Compound	System	Method	Remark	Result
gas-phase reaction Mo(C2Me2)(CO)5 → Mo(CO)5 + butyne	C2Me2: 2-butyne, butyne: 2-butyne	CCSD(T)//PBE0-D3(BJ)	-	reaction enthalpy for bond cleavage at 298 K 114.3 kJ mol⁻¹
Ru(0001) with a quarter monolayer of atomic oxygen adsorbed at hcp hollows in a (2×2) arrangement	Cl atom (bonded to Zr, and to Ru of the surface; one of 2 alike) of intact adsorbed ZrCl4, at a coverage of 0.99/nm²	RPBE ΔSCF on r2SCAN+rVV10 geometries	not checked against measurements	Cl 2p3/2 XPS chemical shift referenced to Cl bonded to Zr in the free ZrCl4 molecule after addition of the adsorbate-free surface's work function -2.36 eV